PBEsol+DMFT gives TiVO4 (space group Pmma, No. 51) a largest lasting moment of a d shell in the paramagnet of 0.934 μB, a largest instantaneous moment of a d shell of 1.554 μB and a mass enhancement of the quasiparticles of 4.748. PBEsol+DMFT predicts that a Zr atom occupying a Hf lattice site (Zr(Hf)) in Hf2FeIr2CuGa2 (space group P-4m2, No. 115) (25% Zr) has a largest lasting moment of a d shell in the paramagnet of 0.780 μB and a largest instantaneous moment of a d shell of 1.831 μB. PBEsol+DMFT predicts that a neutral vacant Rh site (Va(Rh)) in MnRhAsO (space group P4/nmm, No. 129) (32-atom cell) has a largest lasting moment of a d shell in the paramagnet of 4.688 μB and a largest instantaneous moment of a d shell of 4.719 μB. PBEsol+DMFT gives a Pd atom occupying a Ti lattice site (Pd(Ti)) in MgAgAs-type TiPtGe (1 in 8) a largest lasting moment of a d shell in the paramagnet of 0.113 μB and a largest instantaneous moment of a d shell of 1.583 μB. PBEsol+DMFT gives MgMnSe2 (space group P-4m2, No. 115) a largest lasting moment of a d shell in the paramagnet of 4.805 μB and a largest instantaneous moment of a d shell of 4.825 μB. PBEsol+DMFT predicts that V2Se (space group P4/nmm, No. 129) has a largest lasting moment of a d shell in the paramagnet of 0.258 μB, a largest instantaneous moment of a d shell of 1.903 μB and a mass enhancement of the quasiparticles of 1.295. PBEsol+DMFT predicts that a Co atom occupying a Cu lattice site (Co(Cu)) (site 1 of 2) in PtNiCu2 (space group I-4m2, No. 119) (25% Co) has a largest lasting moment of a d shell in the paramagnet of 1.404 μB and a largest instantaneous moment of a d shell of 1.803 μB. PBEsol+DMFT predicts that Mo3GaSe3 (space group P63/m, No. 176) has a largest lasting moment of a d shell in the paramagnet of 0.000 μB and a largest instantaneous moment of a d shell of 1.713 μB. PBEsol+DMFT predicts that the (100) facet of ScNi2P2 (space group I4/mmm, No. 139) (5.6 Å film) has a largest lasting moment of a d shell in the paramagnet of 0.050 μB, a largest instantaneous moment of a d shell of 0.976 μB and a mass enhancement of the quasiparticles of 1.140. PBEsol+DMFT gives the (100) facet of CoNi3 (space group Imm2, No. 44) (3.7 Å film) a largest lasting moment of a d shell in the paramagnet of 1.698 μB, a largest instantaneous moment of a d shell of 1.902 μB and a mass enhancement of the quasiparticles of 4.063. PBEsol+DMFT predicts that Mn6Co5Ni (space group Immm, No. 71) has a largest lasting moment of a d shell in the paramagnet of 3.321 μB and a largest instantaneous moment of a d shell of 3.530 μB. PBEsol+DMFT gives the (001) facet of CoSeS (space group P213, No. 198) (8.3 Å film) a largest lasting moment of a d shell in the paramagnet of 0.887 μB, a largest instantaneous moment of a d shell of 1.540 μB and a mass enhancement of the quasiparticles of 2.793. PBEsol+DMFT gives the (11-20) facet of PdGaO2 (space group R-3m, No. 166) (5.9 Å film) a largest lasting moment of a d shell in the paramagnet of 0.330 μB and a largest instantaneous moment of a d shell of 0.937 μB. PBEsol+DMFT predicts that La8Ni6CO15 (space group C2/m, No. 12) has a largest lasting moment of a d shell in the paramagnet of 0.686 μB and a largest instantaneous moment of a d shell of 1.217 μB. PBEsol+DMFT gives the (100) surface of VRhAs (space group Pnma) (9.1 Å film) a largest lasting moment of a d shell in the paramagnet of 0.736 μB, a largest instantaneous moment of a d shell of 2.076 μB and a mass enhancement of the quasiparticles of 1.461. PBEsol+DMFT predicts that the (100) facet of Cu2MnSiS4 (space group I-42m, No. 121) (10.6 Å film) has a largest lasting moment of a d shell in the paramagnet of 4.685 μB and a largest instantaneous moment of a d shell of 4.720 μB.